HSE06-D3(BJ)//r2SCAN+rVV10 predicts that the reaction RuCp2 → Ru(C5H5)* + C5H5* (opening one of the surface's Si-O bonds; RuCp2 = bis(cyclopentadienyl)ruthenium) on F-terminated amorphous SiO2 (4.1 F nm⁻²) (1.45 nm² of surface per supercell) (remark: r2SCAN+rVV10 missed its lab check on barriers; one patch of a glass that a learned potential made; the slab has a lower form) has a barrier height measured from the adsorbed state of 3.51 eV and a transition-state energy relative to the separated reactants of 2.78 eV.
r2SCAN+rVV10 gives the reaction O-H* + MoCl5 → O-MoCl4* + HCl on hydroxylated wz-ZnO(0001) slab with a bridging OH surface density of 5.6 nm⁻² (1.08 nm² of surface per supercell) (remark: this method missed its lab check on barriers; a higher saddle may lie on the way; includes a rearrangement of the surface; the polar slab has an unscreened field; the saddle may be that of another motion) a barrier height measured from the adsorbed state of 1.65 eV.
rev-vdW-DF2//r2SCAN+rVV10 predicts that the reaction MoO2Cl* + H2 → MoHO2* + HCl on wurtzite CoO(0001) with 5.7 bridging OH per nm² (a model of cobalt's native oxide), carrying the product of MoO2Cl2 → MoO2Cl* + Cl* (1.40 nm² of surface per supercell) (remark: not checked against measurements; this method nearly closes the oxide's gap) has a barrier height measured from the adsorbed state of 1.27 eV, a transition-state energy relative to the separated reactants of 1.21 eV, a reaction energy to the adsorbed products, relative to the separated reactants of 1.08 eV, a reaction energy to the fully separated products, referenced to the separated reactants of 1.27 eV and a reaction energy for desorption of the gaseous product of 0.19 eV.
r2SCAN+rVV10 predicts that the reaction [C4H9S]* + Mo(MeCp)(CO)2(NO) → [C4H9S]Mo(MeCp)(CO)(NO)* + CO (Mo(MeCp)(CO)2(NO) = dicarbonyl(methylcyclopentadienyl)(nitrosyl)molybdenum) at a full inhibitor layer of butanethiol (bound by BuSH → C4H9S* + ½ H2; 5.6 per nm²) on clean TiN (100) facet (1.78 nm² of surface per supercell) (remark: not checked against measurements; from a constrained structure, not a true saddle; the reference layer relaxed to a lower form) has a barrier height measured from the adsorbed state of 4.23 eV.
rev-vdW-DF2//r2SCAN+rVV10 gives the reaction Hf(NEtMe)4 → C12H31HfN4* + H* (by C-H scission, with the H going to the surface's N; Hf(NEtMe)4 = tetrakis(ethylmethylamido)hafnium) on bare cubic TaN(100), distorted (1.54 nm² of surface per supercell) (remark: r2SCAN+rVV10 missed its lab check on barriers; a structure isn't fully relaxed; its electronic state is in doubt; the ideal slab's distortion is peculiar to this cell) a barrier height measured from the adsorbed state of 1.02 eV and a transition-state energy relative to the separated reactants of -2.08 eV.
RPBE//r2SCAN+rVV10 gives the reaction Hf(MeCp)2Me2 → C14H19Hf* + H* (by C-H scission; Hf(MeCp)2Me2 = dimethylbis(methylcyclopentadienyl)hafnium) on pristine Ru(0001) (1.57 nm² of surface per supercell) (remark: r2SCAN+rVV10 missed its lab check on barriers; a higher saddle may lie on the way; a lower path may exist; the adsorbed molecule has a nearly broken bond) a barrier height measured from the adsorbed state of 0.54 eV.
r2SCAN+rVV10 gives the reaction C3H9Si* → CH3* + C2H6Si* at a full inhibitor layer of (dimethylamino)trimethylsilane (bound by SiMe3(NMe2) → SiC3H9* + C2H6N*; 1.3 per nm²) on bare C54-TiSi2(001) (1.57 nm² cell) (remark: this method missed its lab check on layers' densities and losses; the slab has a lower form) an activation energy of 1.08 eV.
rev-vdW-DF2//r2SCAN+rVV10 predicts that the reaction Ru(tmm)(CO)3 → C7H5O3Ru* + H* (by C-H scission, on the surface's metal atoms; Ru(tmm)(CO)3 = tricarbonyl(trimethylenemethane)ruthenium) on Cu(100) + ½ ML Cl (4-fold hollow, c(2×2)) (1.01 nm² of surface per supercell) (remark: r2SCAN+rVV10 missed its lab check on barriers; a higher saddle may lie on the way) has a barrier height measured from the adsorbed state of 2.63 eV and a transition-state energy relative to the separated reactants of 2.25 eV.
rev-vdW-DF2//r2SCAN+rVV10 gives the reaction RuCp2 → C10H9Ru* + H* (by C-H scission; RuCp2 = bis(cyclopentadienyl)ruthenium) on bare Co(0001) (0.84 nm² cell) (remark: r2SCAN+rVV10 missed its lab check on barriers; a higher saddle may lie on the way; crowded by its periodic images; the adsorbed molecule has a nearly broken bond) a barrier height measured from the adsorbed state of 0.67 eV.
HSE06-D3(BJ)//r2SCAN+rVV10 gives the reaction O-H* + Ru(C6H6)(chd) → O-Ru(C6H6)(chd·H)* (Ru(C6H6)(chd) = (benzene)(1,3-cyclohexadiene)ruthenium) on hydroxylated m-ZrO2(-111), bridging OH coverage 4.5 nm⁻² (1.33 nm² of surface per supercell) (remark: r2SCAN+rVV10 missed its lab check on barriers; a lower path may exist; the saddle may be that of another motion) a barrier height measured from the adsorbed state of 1.26 eV and a transition-state energy relative to the separated reactants of 0.06 eV.
optB88-vdW//r2SCAN+rVV10 gives the reaction Ta(NMe2)5 → C10H29N5Ta* + H* (by C-H scission; Ta(NMe2)5 = pentakis(dimethylamido)tantalum) on non-crystalline RuO2 skin on Ru(0001) carrying 3.8 OH groups per nm² (native oxide of ruthenium, modelled) (1.57 nm² of surface per supercell) (remark: r2SCAN+rVV10 missed its lab check on barriers; its electronic state is in doubt; one patch of a glass that a learned potential made; other bonds change too) a barrier height measured from the adsorbed state of 1.04 eV and a transition-state energy relative to the separated reactants of -1.43 eV.
r2SCAN+rVV10 gives the reaction Ru(CO)3(tmm·H)* + H2 → RuH(CO)3* + tmm·H2 on Si(100)-(2×1), with one H on each dimer atom, carrying the product of Si-H* + Ru(tmm)(CO)3 → Si-Ru(CO)3(tmm·H)* (1.18 nm² of surface per supercell) (remark: not checked against measurements; the precursor's own reaction is doubtful) a barrier height measured from the adsorbed state of 1.26 eV, a transition-state energy relative to the separated reactants of 1.22 eV, a reaction energy to the adsorbed products, relative to the separated reactants of -0.48 eV, a reaction energy to the fully separated products, referenced to the separated reactants of 0.73 eV and a reaction energy for desorption of the gaseous product of 1.21 eV.
HSE06-D3(BJ)//r2SCAN+rVV10 predicts that the reaction Ge-H* + Hf(NMe2)4 → Ge-Hf(NMe2)3* + HNMe2 (Hf(NMe2)4 = tetrakis(dimethylamido)hafnium) on Si0.5Ge0.5(100) with OH on each dimer's Si and H on its Ge, on alternate sides of the row (1.22 nm² of surface per supercell) (remark: r2SCAN+rVV10 missed its lab check on barriers; one random arrangement of the alloy) has a barrier height measured from the adsorbed state of 0.61 eV and a transition-state energy relative to the separated reactants of -0.54 eV.
optB88-vdW//r2SCAN+rVV10 predicts that the reaction C8H20NSi* + H2O → SiMe2(nBu)(NMe2) + OH* at a full inhibitor layer of butyl(dimethylamino)dimethylsilane (bound by SiMe2(nBu)(NMe2) → SiC8H20N* + ½ H2; 2.0 per nm²) on bare W(110) (1.48 nm² cell) (remark: r2SCAN+rVV10 missed its lab check on layers' densities and losses; a higher saddle may lie on the way) has a barrier height measured from the adsorbed state of 0.78 eV and a transition-state energy relative to the separated reactants of 0.57 eV.
rev-vdW-DF2//r2SCAN+rVV10 predicts that the reaction [C4H9O3P]H* + MoF6 → [C4H9O3P]MoF5* + HF at a full inhibitor layer of butylphosphonic acid (bound by BuPO3H2 → PC4H10O3* + ½ H2; 5.9 per nm²) on pristine Mo(110) (1.54 nm² of surface per supercell) (remark: not checked against measurements; from a constrained structure, not a true saddle; its electronic state is in doubt; the adsorbed precursor is ionized, so this holds only at about one per cell) has a barrier height measured from the adsorbed state of 4.85 eV.
rev-vdW-DF2//r2SCAN+rVV10 predicts that the reaction MoO2Cl2 → MoOCl2* + O* on bare NiSi(010) surface, indexed in Pnma with b as the shortest axis (1.13 nm² of surface per supercell) (remark: r2SCAN+rVV10 missed its lab check on barriers; a structure isn't fully relaxed; includes a rearrangement of the surface; other bonds change too; the adsorbed molecule has a nearly broken bond; the slab has a lower form) has a barrier height measured from the adsorbed state of 1.46 eV.